Cu7Sb (P21/m) by r²SCAN => mean atomic volume 13 A^3/atom